Task: estimate the r²SCAN+rVV10 shifted to the HSE06 gap result for CsBiGeCl<sub>6</sub> (space group P312).
Answer: absorption threshold for vertical transitions at α = 1 μm⁻¹ 4.21 eV, theoretical onset energy in excess of the band gap E<sub>g</sub> 0.19 eV, absorption threshold for vertical transitions at α = 10 μm⁻¹ 4.40 eV, absorption coefficient at 589 nm from direct transitions 0.00 per μm and photovoltaic efficiency limit of a 0.5 μm film from direct optical transitions 0.0 %